Calculated properties

| crystal | space group | functional | result |
|---|---|---|---|
| potassium cerium holmium sulfide (K3Ce2HoS6) | C2/m | r2SCAN+rVV10 | net magnetic moment excluding Ho 4f moments 0.00 μB per formula unit |
| rubidium cerium holmium sulfide (Rb3CeHo2S6) | C2/m | r2SCAN+rVV10 | net magnetic moment excluding Ho 4f moments 1 μB per formula unit; net magnetisation with the 4f moments on Ho omitted 0.035 T |